Na4MoO2N2 (space group P-1) was studied in DFT-r2SCAN, where its elastic constant (C44) equals 25.1 GPa, its elastic constant (C55) equals 24.9 GPa, its elastic constant (C66) equals 29.1 GPa, its elastic constant (C14) equals 0.3 GPa, its elastic constant (C15) equals 7.4 GPa and its elastic constant (C16) equals -2.1 GPa. monoclinic RbRh5S8 (space group C2/m, no. 12) was studied in DFT-r2SCAN, where its elastic constant (C46) equals 11.7 GPa. Within DFT-r2SCAN, orthorhombic CaAgIn (space group Imm2, no. 44) is found to have an elastic constant (C44) of 20.3 GPa, an elastic constant (C55) of 22.4 GPa and an elastic constant (C66) of 17.4 GPa. Ba5SrTe6 (space group C2/m) was studied in r²SCAN+rVV10, where its elastic constant (C11) equals 57.2 GPa, its elastic constant (C12) equals 17.0 GPa, its elastic constant (C13) equals 24.7 GPa, its elastic constant (C22) equals 57.2 GPa, its elastic constant (C23) equals 24.7 GPa and its elastic constant (C33) equals 49.4 GPa. trigonal SrRhIrO6 (space group P312, no. 149) was studied in DFT-r2SCAN, where its elastic constant (C11) equals 206 GPa, its elastic constant (C12) equals 116 GPa, its elastic constant (C13) equals 69.0 GPa, its elastic constant (C33) equals 102 GPa, its elastic constant (C44) equals 40.1 GPa and its elastic constant (C15) equals -12.5 GPa. Within DFT-r2SCAN, cubic Rh7Sb (space group Fm-3m, no. 225) is found to have an elastic constant (C11) of 371 GPa, an elastic constant (C12) of 193 GPa and an elastic constant (C44) of 157 GPa. Within DFT-r2SCAN, Sr2Ag4Al3 (space group Fmmm) (remark: elastically unstable) is found to have an elastic constant (C11) of 109 GPa, an elastic constant (C12) of 36.3 GPa, an elastic constant (C13) of 35.6 GPa, an elastic constant (C22) of 82.7 GPa, an elastic constant (C23) of 35.6 GPa and an elastic constant (C33) of 114 GPa. Within DFT-r2SCAN, orthorhombic SrCo2AsN (space group Cmcm, no. 63) is found to have an elastic constant (C11) of 168 GPa, an elastic constant (C12) of 38.5 GPa, an elastic constant (C13) of 81.6 GPa, an elastic constant (C22) of 196 GPa, an elastic constant (C23) of 35.8 GPa and an elastic constant (C33) of 176 GPa.